First-principles data

formula & theory & distance to the convex hull [meV/atom] & E$_{coh}$ [eV atom⁻¹] & density ρ [g cm⁻³] & E$_{form}$ (SOC) [eV atom⁻¹] & observed \\
\hline
scheelite-type silver periodate & r²SCAN & 147 & 2.71 & 5.82 & -0.110 & density 5.57 g/cm³ \\